We ran r2SCAN on WOsB4 (space group P-6m2, No. 187) and found that its formation energy from the elements is -0.3 eV atom⁻¹.

We ran r2SCAN on Ta3NbV4O20 (space group Pm, No. 6) and found that its total magnetic moment per atom is 0.0 μB/atom.